First-principles data

Compound; Space group; Functional; Calculated band gap [eV]
ordered Cs₂Se₀.₅Te₀.₅; #166; r2SCAN+D3(BJ); 2.18